compound & space group & case & functional & remark & atomic volume [Å3/atom] \\
\hline
BaCrS$_2$ & #129 & - & r²SCAN & - & 24 \\
Ru$_3$Ni & #44 & - & HSE06 & - & 13 \\
Ni$_2$Cu$_2$Sn$_3$ & #38 & - & PET-OMat-S (machine-learned potential) & - & 17 \\
PdAuAl$_2$ & #12 & - & TM & - & 16 \\
TaAs & #189 & - & PBEsol & - & 20 \\
SbAs$_3$Se$_6$ & #11 & - & HSE06+D3 & - & 25 \\
TaPt2Ni & Pmmn & - & PBEsol & - & 14 \\
YSc4Ir5 & P4/mmm & - & PBEsol & - & 17 \\
Ba4SnGe3O12 & P1 & +1% biaxial strain in the (001) plane & PBEsol & - & 17 \\
Hf4Ag3AuCu16 & P-43m & at 3 GPa & PBEsol & - & 13 \\
Bi$_3$S$_3$Se$_2$ & #139 & - & r2SCAN+D3(BJ) & doubtful: this method may have relaxed the cell to another structure than the given one & 26 \\
ordered PbCdS$_{1.75}$Se$_{0.25}$ & #156 & - & r²SCAN & - & 30 \\